Computed values

We ran r²SCAN+rVV10 on rhombohedral Tb₃SmCs₄Se₈ (space group R-3m) and found that its electron density of states mass is 1.2 m_e, its effective density of conduction states at 300 K is 3.2e+19 per cm³, its distance to the next conduction band is 0.00 eV, its hole mass is 0.73 m_e, its hole density of states mass is 1.5 m_e and its effective density of valence states at 300 K is 4.6e+19 per cm³.

We ran r²SCAN+rVV10 on monoclinic SrTeSe₂ (space group Pm) and found that its electron density of states mass is 1.1 m_e, its effective density of conduction states at 300 K is 2.9e+19 per cm³, its distance to the next conduction band is 0.36 eV, its hole mass is 1.5 m_e, its hole density of states mass is 3.0 m_e and its effective density of valence states at 300 K is 1.3e+20 per cm³.

We ran r²SCAN on sodalite-type Mg₄P₆N₁₂S and found that its electron density of states mass is 0.49 m_e, its effective density of conduction states at 300 K is 8.6e+18 per cm³, its distance to the next conduction band is 0.53 eV, its hole mass is 6.0 m_e, its hole density of states mass is 17 m_e and its effective density of valence states at 300 K is 1.7e+21 per cm³.

We ran r²SCAN+rVV10 on triclinic C₁₀H₉Cl₂N₃Zn (space group P-1) and found that its electron density of states mass is 7.0 m_e, its effective density of conduction states at 300 K is 4.7e+20 per cm³, its distance to the next conduction band is 0.01 eV, its hole mass is 7.9 m_e, its hole density of states mass is 7.3 m_e and its effective density of valence states at 300 K is 5e+20 per cm³.

When Ba3Mg2Bi4 (space group C2/m) is calculated with r²SCAN+rVV10, the electron density of states mass is 2.4 m_e, the effective density of conduction states at 300 K is 9.5e+19 per cm³, the distance to the next conduction band of its spin is 0.00 eV, the hole mass is 0.44 m_e, the hole density of states mass is 0.75 m_e and the effective density of valence states at 300 K is 1.6e+19 per cm³.

We ran r²SCAN+rVV10 on orthorhombic AuYBaTe₂Se (space group Cmcm) and found that its electron density of states mass is 0.73 m_e, its effective density of conduction states at 300 K is 1.6e+19 per cm³, its distance to the next conduction band is 0.17 eV, its hole mass is 0.39 m_e, its hole density of states mass is 0.46 m_e and its effective density of valence states at 300 K is 7.9e+18 per cm³.

When triclinic Fe₂SrCsBr₈ (space group P-1) is calculated with r²SCAN+U+rVV10, the electron density of states mass is 8.6 m_e, the effective density of conduction states at 300 K is 6.3e+20 per cm³, the distance to the next conduction band of its spin is 0.03 eV, the hole mass is 43 m_e, the hole density of states mass is 11 m_e and the effective density of valence states at 300 K is 9e+20 per cm³.

When monoclinic PuPaLa₂N₆ (space group P2₁/c) is calculated with r²SCAN, the electron density of states mass is 3.5 m_e, the effective density of conduction states at 300 K is 1.6e+20 per cm³, the distance to the next conduction band of its spin is 0.07 eV, the hole mass is 1.6 m_e, the hole density of states mass is 3.0 m_e and the effective density of valence states at 300 K is 1.3e+20 per cm³.